DFT results

HfVSi2C4 in P3m1, no. 156 by MS-PBEl -> formation energy -0.03 eV per atom